crystal  space group  method  remark  result
MoSeTe  Imm2  r2SCAN+rVV10  -  directionally averaged hole effective mass (harmonic mean) 1.283 m0
Ca₄BaTe₅  C2/m  DFT-PBEsol  -  directionally averaged hole effective mass (harmonic mean) 0.318 m0
CoAsO₄  C2/m  rVV10  doubtful  directionally averaged hole effective mass (harmonic mean) 3.708 m0
ZnSnSeTe  P6₃mc  rVV10  -  directionally averaged hole effective mass (harmonic mean) 0.237 m0; Hill-averaged shear modulus G_H 11.60 GPa; polycrystalline Young's modulus (Hill) 30.43 GPa; elastic tensor component C11 63.60 GPa; elastic tensor component C12 21.78 GPa